Calculated properties

We ran r²SCAN on Sb substituting for Sn (5-fold site) in SrRh2Sn2 (Cmme) (1 in 12) and found that its ΔE_sub is -0.32 eV.
When a neutral Rh vacancy in Ti3Rh2NiGaAl2 (Amm2) (27-atom cell, from the pure elements) is calculated with r²SCAN, the defect formation enthalpy ΔH_f is 3.42 eV.
When AcTlSe2 (R-3m) is calculated with MACE-MPA-0 (machine-learned potential), the shear modulus (VRH average) is 17.19 GPa, the modulus of elasticity (Hill average) is 43.86 GPa, the elastic constant C11 is 62.46 GPa, the elastic constant C12 is 20.27 GPa, the elastic constant C13 is 21.60 GPa and the elastic constant C33 is 45.06 GPa.
When Ti4Nb4Rh (I4/mmm) is calculated with r²SCAN, the density of states within about 0.4 eV of the Fermi energy is 1.285 states/eV per atom.